Relaxed structures from a DFT study of these cases:
- an N dangling bond (backed by two Si) with added F near the interface of Si3N4 on the polar faces of GaN
- an N dangling bond (backed by two Si) near the interface of Si3N4 on the polar faces of GaN

They can include metastable forms and reference structures, such as a clean host or a free molecule. Learned potentials proposed many of the starting structures, and made any amorphous part.

A periodic cell (Ga75H20N146Si50, charge +1, net moment 2 μB), relaxed in HSE06:
291
Lattice="11.4786 0 0 -0.4415 11.4701 0 -0.2932 -0.2245 23.9293" pbc="T T T"
H 7.247 10.29 0.025
N 10.16 1.232 0.442
N 0.029 6.63 0.538
N 9.182 4.406 0.684
N 6.992 1.964 0.815
N 3.838 2.713 0.838
N 0.761 3.566 0.833
N 6.128 4.98 0.765
N 2.165 8.857 0.839
N 10.538 9.636 0.792
N 4.302 11.089 0.775
N 1.685 0.432 0.858
N 3.054 5.776 0.885
N 8.304 7.356 0.931
N 5.264 8.078 0.904
N 7.417 10.4 1.012
Ga 8.737 2.499 1.253
Ga 9.23 10.97 1.32
Ga 0.402 1.68 1.361
Ga 5.69 3.171 1.413
Ga 10.951 4.874 1.416
Ga 4.75 6.262 1.422
Ga 1.78 7.03 1.369
Ga 10.133 7.84 1.354
Ga 0.839 10.182 1.396
Ga 6.53 0.269 1.451
Ga 3.374 0.901 1.457
Ga 2.581 4.083 1.469
Ga 7.844 5.561 1.46
Ga 3.916 9.338 1.496
Ga 6.998 8.613 1.567
N 0.353 1.74 3.339
N 8.797 2.502 3.271
N 10.966 4.83 3.338
N 10.105 7.844 3.316
N 9.219 10.936 3.301
N 6.532 0.192 3.405
N 3.475 0.945 3.408
N 5.653 3.258 3.374
N 2.569 3.998 3.412
N 7.874 5.546 3.381
N 4.815 6.314 3.392
N 1.69 7.088 3.356
N 3.908 9.362 3.416
N 0.813 10.12 3.369
N 7.002 8.61 3.471
Ga 1.681 0.449 3.984
Ga 10.09 1.234 3.991
Ga 7.012 1.992 3.956
Ga 3.9 2.73 4.029
Ga 0.8 3.507 3.997
Ga 9.21 4.264 3.98
Ga 6.101 5.027 4.022
Ga 3.022 5.804 3.98
Ga -0.053 6.599 4.016
Ga 8.351 7.331 4.018
Ga 2.12 8.859 4.024
Ga 10.529 9.645 3.979
Ga 7.456 10.425 4.01
Ga 5.228 8.081 4.06
Ga 4.343 11.154 4.058
N 7.008 1.981 5.934
N 9.212 4.269 5.934
N 10.527 9.643 5.942
N 1.686 0.452 5.962
N 10.092 1.218 5.957
N 3.902 2.735 5.984
N 0.807 3.506 5.957
N 6.114 5.028 5.966
N 3.02 5.801 5.95
N -0.068 6.579 5.965
N 8.342 7.338 5.962
N 5.226 8.09 5.997
N 2.128 8.87 5.977
N 7.454 10.409 5.964
N 4.341 11.154 6.004
Ga 6.559 0.202 6.595
Ga 3.443 0.957 6.619
Ga 0.378 1.724 6.618
Ga 8.764 2.486 6.584
Ga 5.674 3.237 6.587
Ga 2.577 4.019 6.591
Ga 10.976 4.785 6.583
Ga 7.884 5.547 6.562
Ga 4.782 6.294 6.597
Ga 1.71 7.08 6.591
Ga 10.102 7.873 6.599
Ga 7.003 8.619 6.575
Ga 3.893 9.365 6.611
Ga 0.807 10.148 6.62
Ga 9.215 10.908 6.611
N 8.762 2.486 8.544
N 5.669 3.229 8.546
N 10.987 4.787 8.538
N 7.878 5.557 8.504
N 1.715 7.079 8.542
N 6.996 8.619 8.524
N 6.546 0.185 8.562
N 3.441 0.955 8.584
N 0.388 1.721 8.595
N 2.581 4.012 8.559
N 4.787 6.281 8.553
N 10.108 7.897 8.554
N 3.891 9.347 8.556
N 0.815 10.145 8.599
N 9.215 10.906 8.579
Ga 9.203 4.292 9.121
Ga 6.129 5.011 9.149
Ga -0.058 6.593 9.135
Ga 8.334 7.347 9.117
Ga 5.234 8.076 9.137
Ga 10.093 1.222 9.203
Ga 6.996 1.967 9.177
Ga 3.9 2.736 9.194
Ga 0.826 3.51 9.213
Ga 3.013 5.794 9.188
Ga 2.131 8.853 9.216
Ga 7.444 10.389 9.182
Ga 4.318 11.131 9.171
Ga 1.699 0.439 9.29
Ga 10.544 9.67 9.279
N 8.342 7.366 11.037
N 9.198 4.328 11.05
N 6.142 4.975 11.113
N -0.063 6.623 11.062
N 5.244 8.033 11.082
N 4.279 11.077 11.114
N 10.08 1.239 11.157
N 6.994 1.947 11.151
N 3.903 2.737 11.17
N 0.831 3.537 11.205
N 3.008 5.79 11.161
N 2.142 8.82 11.181
N 7.433 10.382 11.157
N 1.706 0.427 11.29
N 10.552 9.727 11.32
Ga 10.956 4.857 11.645
Ga 6.48 0.141 11.706
Ga 8.774 2.553 11.691
Ga 5.678 3.206 11.748
Ga 7.879 5.612 11.709
Ga 4.806 6.241 11.699
Ga 10.087 7.884 11.73
Ga 6.999 8.575 11.7
Ga 3.927 9.267 11.742
Ga 2.604 4.022 11.82
Ga 1.665 7.045 11.81
Ga 3.491 0.937 11.859
Ga 0.359 1.738 11.889
Ga 9.132 10.989 11.855
Ga 0.919 10.092 12
H 3.78 1.117 13.442
H 0.29 1.822 13.447
N 6.122 -0.013 13.543
N 8.899 2.94 13.547
N 10.787 5.15 13.592
N 8.067 5.755 13.633
N 4.976 6.085 13.615
N 9.996 7.774 13.628
N 6.975 8.254 13.592
N 1.413 7.067 13.749
N 4.047 8.656 13.745
N 2.994 4.226 13.834
N 9.035 -0.017 13.936
N 5.597 3.119 13.883
H -0.049 4.458 13.998
N 1.548 9.772 13.958
H 6.585 3.346 14.057
Si 9.133 4.55 14.08
H 4.247 9.592 14.126
Si 8.396 7.393 14.151
Si 5.485 7.606 14.2
Si -0.225 6.792 14.266
Si 4.657 4.63 14.407
Si 2.374 8.309 14.487
H 9.337 10.968 14.487
Si 5.631 1.306 14.572
Si 6.973 11.154 14.618
Si 8.838 1.697 14.696
Si 0.902 10.591 15.242
N 7.268 1.349 15.286
N 0.533 3.46 15.303
Si 2.152 3.897 15.345
N 1.542 0.809 15.469
N 10.684 10.665 15.662
N 3.372 2.759 15.805
N 9.159 4.318 15.754
N 4.665 0.474 15.887
N 10.107 1.839 15.884
N 5.686 7.636 15.907
N 8.463 7.845 15.855
N 6.586 10.159 15.924
N -0.399 6.769 16.013
N 4.734 4.828 16.116
Si 3.036 1.169 16.244
Si 10.546 3.458 16.22
N 2.796 8.025 16.178
Si -0.076 0.825 16.253
H 8.992 5.118 16.35
N 1.948 5.269 16.404
Si 7.034 8.575 16.442
Si 9.802 7.582 16.898
Si 4.373 7.932 16.904
N 1.292 10.041 16.886
Si 5.279 10.864 16.917
Si 4.554 3.34 16.995
H 6.424 2.043 17.066
Si 3.454 5.4 17.221
Si 0.468 5.751 17.166
Si -0.365 10.216 17.287
N 4.236 9.583 17.506
N 11.038 4.23 17.636
Si 2.503 9.166 17.596
N 5.69 2.341 17.711
H 6.813 6.049 17.848
N 2.595 1.378 17.883
N 10.307 8.923 17.922
N -0.135 0.338 17.983
N 9.399 6.441 18.098
N 4.068 6.701 18.108
N 6.838 0.118 18.169
N 3.488 3.987 18.177
N 7.079 8.766 18.152
H 2.026 0.637 18.268
N 0.601 6.748 18.587
H 8.688 2.158 18.802
Si 7.93 5.999 18.806
Si 2.676 2.718 18.941
Si 7.368 10.362 18.874
N 9.65 2.216 19.115
Si 10.05 3.897 19.08
Si 5.894 1.272 19.16
N 2.109 8.846 19.324
Si 10.37 0.692 19.41
N 8.355 4.435 19.353
Si 10.567 6.52 19.385
N 8.982 10.681 19.476
Si 10.11 9.303 19.627
Si 6.505 8.129 19.724
Si 4.281 6.283 19.838
N 4.98 -0.075 19.949
Si 1.603 7.267 19.937
N 1.314 3.033 19.965
N 3.844 2.277 20.09
N 10.936 4.985 20.086
N 5.421 4.9 20.17
N 2.566 5.861 20.262
N 7.497 6.862 20.255
N 9.892 7.785 20.316
N 4.897 7.929 20.27
N 6.646 9.757 20.314
N 6.406 2.482 20.358
Si 7.107 4.053 20.448
N 2.142 0.327 20.48
Si 1.133 4.66 20.619
N -0.023 9.896 20.569
Si 1.72 10.069 20.563
Si 3.775 0.722 20.798
Si 4.9 3.357 20.758
Si 4.784 9.742 20.802
N 10.993 0.935 21.13
Si 1.132 1.599 21.051
H -0.383 10.705 21.091
N 0.694 7.361 21.54
Si 8.693 7.378 21.475
H 0.151 8.221 21.493
N 3.139 9.896 21.657
Si 7.263 10.097 21.917
N 8.371 0.282 22.145
N 7.358 4.305 22.179
N 0.777 4.829 22.323
N 8.198 8.747 22.323
N 4.513 3.627 22.41
N 9.545 6.027 22.358
N 5.529 10.15 22.396
H 7.569 0.825 22.483
N 4.071 0.938 22.469
Si 9.808 1.256 22.507
N 1.675 2.3 22.533
N 10.121 3.033 22.52
H 5.476 6.11 22.563
Si -0.168 6.233 22.646
Si 8.968 4.396 22.841
Si 5.779 4.716 22.948
Si 3.424 2.402 23.049
Si 0.378 3.35 23.043
Si 4.052 10.829 22.957
H 1.927 8.635 23.749
H 10.176 9.396 23.703
H 5.012 7.905 23.816
H 7.959 7.289 23.852

A periodic cell (Ga75H20N146Si50, charge +2, net moment 1 μB), relaxed in HSE06:
291
Lattice="11.4786 0 0 -0.4415 11.4701 0 -0.2932 -0.2245 23.9293" pbc="T T T"
H 7.229 10.306 0.015
N 10.155 1.234 0.438
N 0.021 6.63 0.536
N 9.182 4.404 0.679
N 1.682 0.438 0.847
N 6.987 1.968 0.805
N 3.834 2.716 0.827
N 0.755 3.565 0.828
N 6.126 4.981 0.756
N 2.164 8.864 0.823
N 10.531 9.637 0.782
N 4.3 11.09 0.768
N 8.292 7.357 0.919
N 5.259 8.085 0.882
N 3.039 5.778 1.04
N 7.409 10.407 1.002
Ga 8.733 2.495 1.251
Ga 10.112 7.849 1.349
Ga 9.223 10.973 1.314
Ga 6.526 0.274 1.449
Ga 0.385 1.668 1.359
Ga 5.691 3.167 1.413
Ga 10.938 4.87 1.417
Ga 4.844 6.285 1.434
Ga 1.692 7.101 1.401
Ga 0.826 10.195 1.389
Ga 3.372 0.889 1.45
Ga 2.541 3.977 1.497
Ga 7.854 5.559 1.456
Ga 3.913 9.35 1.491
Ga 7.002 8.626 1.559
N 0.35 1.74 3.333
N 8.792 2.502 3.265
N 10.961 4.829 3.335
N 1.691 7.081 3.347
N 10.1 7.843 3.308
N 9.214 10.935 3.293
N 6.527 0.193 3.4
N 3.469 0.947 3.398
N 5.646 3.259 3.367
N 2.564 4.005 3.408
N 7.865 5.548 3.373
N 4.795 6.31 3.37
N 3.902 9.362 3.406
N 0.809 10.118 3.358
N 6.994 8.608 3.459
Ga 1.676 0.448 3.987
Ga 10.084 1.232 3.992
Ga 7.01 1.991 3.96
Ga 3.904 2.722 4.038
Ga 0.783 3.503 4.008
Ga 9.201 4.261 3.983
Ga 6.101 5.019 4.024
Ga 3.015 5.802 4.014
Ga -0.071 6.595 4.022
Ga 8.344 7.332 4.019
Ga 2.119 8.871 4.03
Ga 10.523 9.646 3.979
Ga 7.451 10.426 4.01
Ga 5.223 8.091 4.06
Ga 4.34 11.158 4.059
N 7.003 1.982 5.93
N 9.208 4.269 5.93
N 10.524 9.643 5.936
N 1.683 0.451 5.957
N 10.088 1.218 5.952
N 3.896 2.736 5.98
N 0.805 3.506 5.954
N 6.107 5.03 5.958
N 3.017 5.801 5.955
N -0.069 6.579 5.959
N 8.338 7.338 5.956
N 5.221 8.087 5.987
N 2.124 8.867 5.97
N 7.45 10.408 5.959
N 4.337 11.152 5.998
Ga 6.555 0.202 6.599
Ga 3.438 0.954 6.624
Ga 0.373 1.721 6.623
Ga 8.761 2.485 6.587
Ga 5.671 3.237 6.592
Ga 2.572 4.014 6.605
Ga 10.971 4.785 6.589
Ga 7.88 5.548 6.565
Ga 4.782 6.295 6.608
Ga 1.704 7.082 6.603
Ga 10.097 7.874 6.603
Ga 7.001 8.619 6.578
Ga 3.89 9.365 6.615
Ga 0.802 10.147 6.624
Ga 9.211 10.907 6.614
N 8.76 2.486 8.541
N 5.666 3.229 8.544
N 10.985 4.787 8.536
N 7.875 5.557 8.501
N 1.713 7.078 8.542
N 6.993 8.618 8.521
N 6.544 0.184 8.56
N 3.439 0.954 8.581
N 0.386 1.72 8.593
N 2.578 4.011 8.561
N 4.785 6.281 8.553
N 10.105 7.895 8.551
N 3.889 9.346 8.553
N 0.813 10.143 8.596
N 9.213 10.904 8.575
Ga 9.201 4.291 9.125
Ga -0.061 6.592 9.141
Ga 8.331 7.346 9.121
Ga 5.233 8.076 9.143
Ga 10.09 1.221 9.206
Ga 6.994 1.966 9.181
Ga 3.898 2.735 9.201
Ga 0.823 3.509 9.219
Ga 6.128 5.009 9.156
Ga 3.011 5.793 9.196
Ga 2.129 8.853 9.222
Ga 7.442 10.389 9.186
Ga 4.317 11.13 9.175
Ga 1.697 0.438 9.294
Ga 10.541 9.669 9.283
N 8.342 7.364 11.037
N 9.198 4.327 11.05
N 6.141 4.974 11.114
N -0.063 6.622 11.063
N 5.244 8.032 11.083
N 4.278 11.076 11.114
N 10.078 1.238 11.155
N 6.993 1.946 11.15
N 3.902 2.735 11.171
N 0.83 3.535 11.207
N 3.008 5.788 11.163
N 2.142 8.819 11.181
N 7.432 10.381 11.156
N 1.705 0.425 11.286
N 10.55 9.726 11.318
Ga 10.955 4.855 11.65
Ga 6.48 0.14 11.708
Ga 8.774 2.552 11.694
Ga 7.878 5.611 11.713
Ga 4.806 6.24 11.703
Ga 10.087 7.883 11.733
Ga 7 8.575 11.703
Ga 3.927 9.266 11.747
Ga 5.677 3.204 11.752
Ga 2.603 4.02 11.824
Ga 1.665 7.044 11.813
Ga 3.489 0.934 11.862
Ga 0.357 1.735 11.89
Ga 9.131 10.989 11.858
Ga 0.919 10.091 12.002
H 3.771 1.112 13.444
H 0.287 1.808 13.447
N 6.125 -0.011 13.545
N 8.901 2.939 13.548
N 10.79 5.149 13.595
N 8.069 5.754 13.635
N 4.978 6.084 13.617
N 10 7.773 13.63
N 6.978 8.253 13.594
N 4.05 8.657 13.746
N 2.997 4.224 13.836
N 1.417 7.066 13.751
N 9.039 -0.017 13.935
N 5.601 3.117 13.884
H -0.046 4.455 13.999
N 1.551 9.773 13.958
H 6.589 3.345 14.057
Si 9.135 4.548 14.084
H 4.251 9.592 14.129
Si 8.399 7.392 14.153
Si 5.488 7.605 14.201
Si -0.222 6.79 14.268
Si 4.663 4.628 14.409
Si 2.377 8.309 14.487
H 9.341 10.966 14.486
Si 5.638 1.307 14.576
Si 6.977 11.153 14.618
Si 8.843 1.696 14.698
Si 0.906 10.593 15.241
N 7.273 1.347 15.29
N 0.536 3.461 15.307
Si 2.157 3.894 15.348
N 1.546 0.812 15.472
N 10.688 10.666 15.663
N 3.379 2.759 15.809
N 9.163 4.319 15.759
N 4.67 0.474 15.891
N 10.11 1.841 15.889
N 5.69 7.634 15.909
N 8.468 7.843 15.857
N 6.591 10.157 15.925
N -0.393 6.768 16.016
N 4.74 4.827 16.119
Si 3.041 1.168 16.246
Si 10.55 3.459 16.226
N 2.8 8.026 16.18
Si -0.072 0.825 16.253
H 8.993 5.12 16.351
N 1.953 5.267 16.407
Si 7.039 8.573 16.441
Si 9.808 7.582 16.898
Si 4.377 7.933 16.904
N 1.298 10.045 16.886
Si 5.284 10.863 16.914
Si 4.561 3.339 16.998
H 6.428 2.04 17.064
Si 3.46 5.399 17.219
Si 0.474 5.75 17.167
Si -0.36 10.215 17.286
N 4.243 9.583 17.51
N 11.042 4.231 17.645
Si 2.509 9.168 17.593
N 5.697 2.341 17.715
N 2.599 1.379 17.887
H 6.818 6.046 17.851
N 10.316 8.921 17.924
N -0.131 0.336 17.984
N 9.405 6.442 18.101
N 4.072 6.701 18.109
N 6.85 0.116 18.169
N 3.496 3.99 18.183
N 7.086 8.763 18.152
H 2.022 0.641 18.265
N 0.608 6.743 18.593
H 8.712 2.159 18.751
Si 7.937 5.999 18.806
Si 2.675 2.722 18.938
Si 7.377 10.359 18.871
N 9.653 2.215 19.124
Si 10.06 3.896 19.088
Si 5.911 1.267 19.156
N 2.115 8.848 19.324
Si 10.373 0.69 19.406
N 8.363 4.436 19.36
Si 10.572 6.52 19.386
N 8.988 10.677 19.481
Si 10.118 9.302 19.626
Si 6.51 8.128 19.72
Si 4.287 6.288 19.834
N 4.987 -0.07 19.949
Si 1.61 7.27 19.934
N 1.31 3.037 19.965
N 3.826 2.288 20.108
N 10.944 4.988 20.103
N 5.427 4.905 20.18
N 2.574 5.865 20.274
N 7.501 6.863 20.256
N 9.902 7.784 20.321
N 4.902 7.93 20.272
N 6.65 9.757 20.313
N 6.4 2.483 20.361
Si 7.11 4.051 20.441
N 2.146 0.327 20.481
Si 1.145 4.665 20.617
N -0.017 9.894 20.575
Si 1.724 10.07 20.561
Si 3.779 0.726 20.791
Si 4.897 3.363 20.753
Si 4.791 9.742 20.796
Si 1.135 1.599 21.044
N 10.997 0.936 21.13
H -0.378 10.701 21.097
Si 8.695 7.382 21.469
H 0.162 8.229 21.5
N 0.704 7.367 21.551
N 3.144 9.894 21.657
Si 7.269 10.096 21.911
N 8.373 0.284 22.142
N 7.363 4.302 22.178
N 0.806 4.84 22.343
N 8.202 8.746 22.328
N 4.504 3.64 22.412
N 9.547 6.027 22.361
N 5.535 10.147 22.396
H 7.571 0.827 22.475
N 4.079 0.938 22.466
Si 9.811 1.255 22.494
N 1.676 2.301 22.531
N 10.13 3.037 22.519
H 5.478 6.116 22.568
Si -0.171 6.237 22.63
Si 8.972 4.398 22.835
Si 5.79 4.716 22.928
Si 4.057 10.827 22.946
Si 3.424 2.396 23.032
Si 0.377 3.349 23.032
H 1.916 8.643 23.732
H 10.164 9.397 23.693
H 7.949 7.295 23.84
H 5.02 7.923 23.795

A periodic cell (FGa75H20N146Si50), relaxed in r2SCAN:
292
Lattice="11.4786 0 0 -0.4415 11.4701 0 -0.2932 -0.2245 23.9293" pbc="T T T"
H 7.243 10.29 0.021
N 10.162 1.234 0.441
N 0.034 6.63 0.547
N 9.185 4.407 0.689
N 1.686 0.432 0.836
N 6.993 1.966 0.793
N 3.839 2.715 0.842
N 0.763 3.567 0.838
N 6.133 4.981 0.772
N 2.168 8.855 0.828
N 10.539 9.634 0.78
N 4.302 11.091 0.782
N 3.058 5.776 0.862
N 8.304 7.354 0.928
N 5.265 8.077 0.893
N 7.417 10.402 1.009
Ga 8.738 2.499 1.251
Ga 10.135 7.839 1.349
Ga 9.233 10.971 1.312
Ga 6.531 0.273 1.444
Ga 0.404 1.678 1.357
Ga 5.692 3.17 1.41
Ga 10.952 4.875 1.422
Ga 4.751 6.261 1.419
Ga 1.785 7.027 1.367
Ga 0.842 10.181 1.381
Ga 3.372 0.901 1.454
Ga 2.584 4.087 1.467
Ga 7.846 5.56 1.466
Ga 3.917 9.336 1.489
Ga 6.999 8.613 1.559
N 0.355 1.737 3.333
N 8.795 2.502 3.267
N 10.967 4.828 3.34
N 10.105 7.84 3.309
N 9.22 10.933 3.291
N 6.533 0.193 3.396
N 3.474 0.944 3.403
N 5.653 3.257 3.368
N 2.569 3.999 3.407
N 7.874 5.546 3.383
N 4.813 6.312 3.387
N 1.692 7.083 3.351
N 3.909 9.358 3.408
N 0.815 10.117 3.355
N 7.001 8.607 3.462
Ga 1.681 0.445 3.983
Ga 10.09 1.232 3.987
Ga 7.011 1.991 3.957
Ga 3.9 2.731 4.026
Ga 0.802 3.504 3.997
Ga 9.211 4.263 3.983
Ga 6.101 5.025 4.022
Ga 3.023 5.801 3.988
Ga -0.052 6.596 4.019
Ga 8.351 7.331 4.019
Ga 2.122 8.855 4.017
Ga 10.53 9.641 3.97
Ga 7.455 10.422 4.002
Ga 5.228 8.078 4.058
Ga 4.345 11.151 4.05
N 10.089 1.215 5.949
N 7.003 1.979 5.926
N 9.215 4.269 5.933
N 10.526 9.636 5.928
N 1.687 0.447 5.954
N 3.899 2.738 5.975
N 0.807 3.501 5.951
N 6.113 5.025 5.963
N 3.019 5.794 5.951
N -0.067 6.571 5.965
N 8.342 7.337 5.958
N 5.225 8.085 5.991
N 2.13 8.862 5.964
N 7.451 10.405 5.952
N 4.344 11.148 5.991
Ga 6.56 0.2 6.595
Ga 3.45 0.957 6.609
Ga 0.377 1.721 6.615
Ga 8.758 2.486 6.578
Ga 5.671 3.236 6.591
Ga 2.571 4.012 6.605
Ga 10.98 4.776 6.596
Ga 7.883 5.545 6.565
Ga 4.78 6.29 6.603
Ga 1.71 7.075 6.597
Ga 10.103 7.868 6.602
Ga 7.002 8.617 6.576
Ga 3.892 9.362 6.609
Ga 0.807 10.137 6.609
Ga 9.214 10.9 6.601
N 8.75 2.493 8.525
N 5.663 3.229 8.542
N 7.877 5.557 8.501
N 4.781 6.275 8.55
N 1.714 7.073 8.538
N 6.993 8.617 8.52
N 3.889 9.345 8.548
N 6.55 0.184 8.555
N 3.457 0.957 8.557
N 0.385 1.707 8.583
N 2.566 4.001 8.566
N 10.994 4.77 8.551
N 10.11 7.889 8.551
N 0.816 10.127 8.573
N 9.211 10.892 8.557
Ga 9.202 4.29 9.128
Ga -0.056 6.582 9.145
Ga 8.333 7.346 9.12
Ga 5.23 8.07 9.14
Ga 1.719 0.422 9.245
Ga 10.073 1.216 9.17
Ga 6.989 1.969 9.184
Ga 3.894 2.738 9.214
Ga 6.126 5.007 9.157
Ga 3.006 5.782 9.206
Ga 2.131 8.845 9.221
Ga 7.444 10.387 9.188
Ga 4.321 11.129 9.17
Ga 0.825 3.48 9.259
Ga 10.546 9.669 9.276
N 8.342 7.37 11.035
N 10.026 1.234 11.095
N 9.193 4.333 11.053
N 6.138 4.976 11.109
N -0.062 6.605 11.067
N 5.241 8.032 11.076
N 4.288 11.077 11.105
N 1.757 0.39 11.196
N 6.984 1.953 11.152
N 3.893 2.744 11.17
N 2.993 5.773 11.154
N 2.141 8.813 11.179
N 7.431 10.384 11.158
N 0.808 3.451 11.275
N 10.556 9.731 11.304
Ga 6.479 0.145 11.715
Ga 8.764 2.557 11.689
Ga 10.96 4.83 11.663
Ga 7.868 5.618 11.712
Ga 4.788 6.238 11.703
Ga 10.093 7.887 11.726
Ga 6.995 8.58 11.7
Ga 3.927 9.271 11.743
Ga 3.493 0.944 11.846
Ga 0.334 1.577 11.833
Ga 5.662 3.208 11.77
Ga 1.671 7.035 11.821
Ga 2.587 4.016 11.933
Ga 9.136 10.996 11.868
Ga 0.927 10.104 12.002
H 0.1 0.797 13.193
H 3.727 1.098 13.429
N 6.098 -0.002 13.55
N 8.915 2.952 13.547
N 10.783 5.207 13.601
N 8.082 5.781 13.629
N 5.015 6.101 13.601
N 9.992 7.83 13.628
N 6.979 8.285 13.594
N 1.397 7.125 13.747
N 4.055 8.678 13.743
N 2.95 4.277 13.81
N 9.016 -0.009 13.932
N 5.577 3.131 13.867
H 0.004 4.591 14.004
N 1.566 9.817 13.956
F 0.369 2.712 14.054
H 6.553 3.376 14.074
Si 9.135 4.569 14.083
Si 8.397 7.425 14.147
H 4.26 9.618 14.117
Si 5.492 7.611 14.195
Si -0.226 6.85 14.268
Si 4.566 4.65 14.356
Si 2.379 8.34 14.483
H 9.326 10.972 14.472
Si 5.605 1.327 14.583
Si 6.955 11.166 14.619
Si 8.83 1.707 14.7
Si 0.891 10.618 15.237
N 7.256 1.367 15.286
N 0.565 3.476 15.28
Si 2.232 3.92 15.298
N 1.532 0.821 15.517
N 10.668 10.669 15.673
N 9.156 4.34 15.76
N 4.66 0.457 15.91
N 10.089 1.855 15.907
N 3.393 2.735 15.863
N 5.69 7.647 15.908
N 8.467 7.858 15.858
N 6.588 10.169 15.932
N -0.39 6.794 16.019
N 4.709 4.836 16.091
Si 10.54 3.473 16.226
N 2.801 8.039 16.175
Si -0.093 0.83 16.269
Si 3.029 1.174 16.291
H 9.001 5.151 16.346
N 1.961 5.255 16.429
Si 7.036 8.584 16.445
Si 9.804 7.594 16.902
Si 4.374 7.931 16.905
N 1.286 10.035 16.886
Si 5.273 10.863 16.923
Si 4.559 3.343 16.993
H 6.437 2.053 17.066
Si 3.463 5.396 17.226
Si 0.498 5.765 17.159
Si -0.365 10.216 17.291
N 4.245 9.579 17.532
N 11.06 4.225 17.633
Si 2.505 9.174 17.598
N 5.717 2.363 17.725
H 6.814 6.044 17.846
N 2.602 1.355 17.938
N 10.305 8.929 17.937
N -0.144 0.336 17.999
N 9.397 6.446 18.096
N 4.077 6.703 18.113
N 6.859 0.119 18.176
N 3.517 4 18.211
N 7.088 8.765 18.157
H 2.038 0.621 18.342
N 0.606 6.755 18.594
H 8.72 2.153 18.708
Si 7.929 5.998 18.804
Si 2.68 2.733 18.945
Si 7.378 10.36 18.882
N 9.643 2.214 19.13
Si 10.059 3.894 19.08
Si 5.926 1.275 19.158
N 2.109 8.855 19.336
Si 10.367 0.691 19.418
N 8.358 4.434 19.351
Si 10.568 6.521 19.38
N 8.984 10.678 19.503
Si 10.116 9.304 19.643
Si 6.506 8.129 19.727
Si 4.283 6.284 19.838
Si 1.608 7.275 19.947
N 4.984 -0.06 19.956
N 1.299 3.034 19.965
N 3.813 2.305 20.136
N 10.933 4.989 20.089
N 5.431 4.906 20.179
N 2.569 5.866 20.276
N 7.501 6.865 20.257
N 9.901 7.781 20.323
N 4.899 7.929 20.283
N 6.646 9.758 20.321
N 6.405 2.479 20.375
Si 7.115 4.046 20.449
N 2.147 0.324 20.511
Si 1.131 4.659 20.62
N -0.023 9.895 20.598
Si 1.721 10.069 20.584
Si 3.78 0.742 20.803
Si 4.899 3.37 20.766
Si 4.785 9.742 20.808
N 10.992 0.941 21.136
Si 1.133 1.602 21.057
H -0.384 10.707 21.116
Si 8.698 7.38 21.478
H 0.167 8.238 21.528
N 0.707 7.373 21.568
N 3.142 9.882 21.677
Si 7.264 10.102 21.921
N 8.365 0.293 22.145
N 7.365 4.307 22.184
N 0.779 4.834 22.328
N 8.209 8.755 22.327
N 4.52 3.64 22.423
N 9.549 6.032 22.368
N 5.534 10.152 22.408
H 7.565 0.831 22.502
N 4.081 0.941 22.479
Si 9.806 1.263 22.501
N 1.678 2.305 22.539
N 10.124 3.039 22.521
H 5.497 6.124 22.575
Si -0.16 6.242 22.655
Si 8.972 4.401 22.844
Si 0.384 3.356 23.047
Si 5.788 4.726 22.954
Si 4.053 10.829 22.963
Si 3.43 2.407 23.051
H 1.932 8.625 23.735
H 10.171 9.392 23.688
H 7.956 7.279 23.846
H 5.01 7.903 23.802
